Computed values

Compound	System	Functional	Remark	Result
orthorhombic dinickel silicide	-	RPBE	not checked against measurements	electron-phonon coupling constant λ 0.331; transport electron-phonon coupling constant λ_tr (along a) 0.344; transport electron-phonon coupling constant λ_tr (along b) 0.341; transport electron-phonon coupling constant λ_tr (along c) 0.360; logarithmic average phonon energy ω_log 15.5 meV
α-cristobalite SiO2(101) with 4.9 single silanols per nm²	surface O atom (bonded to H and Si, and to Mg of the adsorbate; level with the adsorbate-free surface's top heavy atom) beside the adsorbed product of the step O-Mg(C5H5)* + NH3 → O-Mg(NH2)* + CpH (earlier: MgCp2 binds at O-H and loses Cp as CpH), coverage 0.61 per nm²	HSE06 ΔSCF on r2SCAN+rVV10 geometries	its lab check passed, but had no case like this; the product may have lower forms	core-level O 1s binding energy (from the vacuum level of the adsorbate-free surface, calibrated to one measured line) 539.88 eV; core-level O 1s binding-energy shift (relative to the substrate's own line) 1.92 eV